Computed values

| Compound | Space group | Case | Theory | Surface energy [J/m²] |
|---|---|---|---|---|
| NaSb | P21/c | (101) surface | r2SCAN+rVV10 | 0.32 |
| CuGe2Sb3 | Cc | (100) surface | DFT (r2SCAN) | 0.55 |
| Hf3Zr(10-12) surface | P-6m2 | - | DFT (r2SCAN) | 1.90 |
| Se3SnTi(103) surface | Pnma | - | r2SCAN+rVV10 | 0.29 |